Simulation summary

We ran PBEsol on HSE06 geometries on the Feᵢ-Ga_Si complex in elemental silicon-I (charge 0, spin 3/2, about C3v symmetry, nucleus: Si with 1 Ga at 2.33 Å and 3 Si at 2.34 Å, 4.82 Å from the atom with the most spin) and found that its net spin on the atom (in its Voronoi cell) is 0.035 electrons.